Simulation summary

According to DFT-PBEsol, Ni-doped Σ19 (116)[11̄0] symmetric tilt grain boundary in bcc Mo (one solute atom per 0.61 nm²) (remark: the same calculation in r2SCAN missed its lab check) has a segregation energy from a substitutional site in bulk Mo (negative if bound) (most stable site) of -1.71 eV.